First-principles data

According to r²SCAN+rVV10, Sn₃Nb₂Te₁₀ (space group P-3m1) has a density of states within about 0.4 eV of the Fermi level of 0.520 states/eV per atom. At the DFT (LDA) level, Ni₃CoV₄Si₄ (space group Pmm2) shows a density of states within about 0.4 eV of the Fermi level of 0.680 states/eV per atom. According to DFT-PBEsol, AlIn₅P₂As₄ (space group P4mm) has a density of states within about 0.4 eV of the Fermi level of 0.454 states/eV per atom. According to DFT (r2SCAN), Cu₂Lu₂S₅ (space group P4₂/m) has a density of states within about 0.4 eV of the Fermi level of 0.292 states/eV per atom.